{"formula": "C2H9N4O4Bi", "sg": "Cc, No. 9", "xc": "MVS", "computed band gap [eV]": 4.3}
{"formula": "ZnNbF6", "sg": "Fm-3m", "case": "-0.5% biaxial strain in the (001) plane", "xc": "r2SCAN", "density [g/cm³]": 3.581, "mean distance to the nearest neighbour [Å]": 1.979, "shortest distance from Zn to its first shell of neighbours [Å]": 1.997, "longest distance from Zn to its first shell of neighbours [Å]": 2.022, "strain normal to the (001) plane [%]": 0.202}
{"formula": "SnReSe4", "sg": "P2/m", "xc": "rev-vdW-DF2", "mean distance from the Re site to its 6 nearest neighbours [Å]": 2.529}
{"formula": "Sc2O2Se", "sg": "P-3m1, No. 164", "xc": "PBEsol", "elastic constant C13 [GPa]": 88.79, "elastic constant C33 [GPa]": 239.0, "elastic constant C44 [GPa]": 89.98, "Poisson's ratio (Hill average)": 0.269, "longitudinal speed of sound in a polycrystal [km/s]": 7.055, "transverse speed of sound in a polycrystal [km/s]": 3.967}